DFT results

BaPrAlTiO6 [P21/m] by r2SCAN => calculated density 6.37 g/cm³, E_compound − E_competing phases 29 meV/atom
Mn4Ir7Ge6 [Im-3m] by PBEsol => calculated density 13.19 g/cm³, Fermi-level density of states 0.57 per eV per atom
MoPoTe [P63mc, hexagonal] by optB86b-vdW => calculated density 9.06 g/cm³
strontium tetraborate (SrB4O7) [P21212, orthorhombic] by r2SCAN => calculated density 4.02 g/cm³, E_compound − E_competing phases 12 meV/atom, E_coh 6.68 eV atom⁻¹; vs experiment: SrB4O7 (orthorhombic, Pmn21): density = 4.01 g/cm³ (single crystal)
Ti2CuAuSi2 [Pmn21, orthorhombic] by r2SCAN => calculated density 7.76 g/cm³, E_coh 4.84 eV atom⁻¹, Fermi-level density of states 0.607 per eV per atom
K2Sr8Te9 [P4/nmm, tetragonal] by vdW-DF-cx => calculated density 4.58 g/cm³, E_compound − E_competing phases 34 meV/atom
Cu27Se16 [Pmm2, orthorhombic] by r2SCAN => calculated density 6.81 g/cm³, E_compound − E_competing phases 25 meV/atom, E_coh 3.54 eV atom⁻¹, Fermi-level density of states 0.63 per eV per atom
Cu4O3 [I41/amd] by r2SCAN => calculated density 6.06 g/cm³, E_compound − E_competing phases 13 meV/atom, E_coh 4.09 eV atom⁻¹; vs experiment: density = 6.04 g/cm³ (paramelaconite, tetragonal)
Ti5AlBi3 [P63/mcm, hexagonal] by r2SCAN => calculated density 8.60 g/cm³, E_compound − E_competing phases 66 meV/atom, E_coh 4.01 eV atom⁻¹, Fermi-level density of states 0.64 per eV per atom
NiInAlBr6 [P-1, triclinic] by r2SCAN+U => calculated density 3.76 g/cm³, E_compound − E_competing phases 39 meV/atom
Zr2SnN4 [Fd-3m, cubic] by r2SCAN+rVV10 => calculated density 6.29 g/cm³, E_compound − E_competing phases 53 meV/atom, E_coh 6.15 eV atom⁻¹, Fermi-level density of states 0.01 per eV per atom
Rh6Pd2Zn6Te [P-4m2] by r2SCAN => calculated density 10.31 g/cm³, E_compound − E_competing phases 66 meV/atom, E_coh 3.87 eV atom⁻¹, Fermi-level density of states 0.37 per eV per atom
Zr3Cu3GeSi2 [Fmmm, orthorhombic] by r2SCAN => calculated density 6.91 g/cm³, E_compound − E_competing phases 4 meV/atom, E_coh 5.35 eV atom⁻¹, Fermi-level density of states 0.30 per eV per atom
MoRe2Si5 [P4/mmm, tetragonal], NM calculation by r2SCAN => calculated density 9.66 g/cm³, E_coh 5.87 eV atom⁻¹, Fermi-level density of states 0.119 per eV per atom
Mn2RuAg [P4/nmm] by r2SCAN => calculated density 8.93 g/cm³, E_compound − E_competing phases 29 meV/atom, E_coh 3.98 eV atom⁻¹, Fermi-level density of states 0.65 per eV per atom
γ′-vanadium pentoxide by r2SCAN => calculated density 3.13 g/cm³, E_compound − E_competing phases 19 meV/atom, E_coh 5.82 eV atom⁻¹; vs experiment: V2O5 (Pmmn): density = 3.36 g/cm³ (293 K), cohesive energy = 5.56 eV per atom